compound	case	functional	remark	result
amorphous InGaZnO4 with 6.9 OH per nm²	band of the Si-H stretch of SiH3 bonded to O (the 3rd highest in wavenumber of 3 such; one mode per cell) at the reacting site after the step O-H* + SiH3(NiPr2) → O-SiH3* + HNiPr2, 1.2 nm² cell	r2SCAN+rVV10	one small patch, and a learned potential made the glass; the product may have lower forms	mean length of the bonds involved in the stretch 1.499 Å; Cartesian spring constant between the bonded atoms along the internuclear axis 14.6 eV/Å²
hydroxylated monoclinic HfO2(-111) with terminal and bridging OH densities of 2.3 and 2.3 nm⁻² respectively	band of the antisymmetric Hf-O stretch of O bonded to three Hf (mixed with the skeletal bend at Hf bonded to seven O; antisymmetric Hf-O stretch of O bonded to two Hf; one mode per cell) at the reacting site before the step (O)2HfCl2* + H2O → (O)2HfCl(OH)* + HCl (earlier: HfCl4 binds at O-H and loses Cl as HCl, then the grafted group loses Cl as HCl to another O-H), 1.3 nm² cell	r2SCAN+rVV10	-	mean length of the bonds involved in the stretch 2.046 Å; Cartesian spring constant between the bonded atoms along the internuclear axis 8.8 eV/Å²
low-cristobalite SiO2(101) (single-silanol coverage: 4.9 nm⁻²)	band of the free O-H stretch of hydrogen-bonded OH2 bonded to Mg (one mode per cell) at the reacting site before the step Mg-O-H* + HfCl4 → Mg-O-HfCl3* + HCl (earlier: MgCp2 binds at O-H and loses Cp as CpH, then H2O replaces the grafted group's Cp with OH, releasing CpH), 1.6 nm² cell	GGA-PBEsol	other bonds also changed, which the equation doesn't show	mean length of the bonds involved in the stretch 0.970 Å
clean Si(001)-2×1, with its top two layers of Ge	band of the Ge-H stretch of GeH bonded to three Ge (one mode per cell) at the reacting site after the step AsH3(g) → AsH2* + H* (at the two atoms of one dimer (bare Ge and bare Ge)), 2.4 nm² cell	r2SCAN+rVV10	the product may have lower forms	mean length of the bonds involved in the stretch 1.538 Å; Cartesian spring constant between the bonded atoms along the internuclear axis 15.3 eV/Å²